Computed values

PBEsol on rescaled r2SCAN geometries run on Mo (Im-3m, cubic), Ti-S pair (Ti on Mo's site and S on Mo's site), 108-site supercell (remark: not checked against measurements; only an order of magnitude, with no vibrational entropy) finished: log10 of the equilibrium association constant K = [XY]/([X][Y]) in dilute solution at 100 °C (pair and free-solute concentrations per host atom) = 0.8, log10 of the equilibrium association constant K = [XY]/([X][Y]) in dilute solution at 400 °C (pair and free-solute concentrations per host atom) = 0.4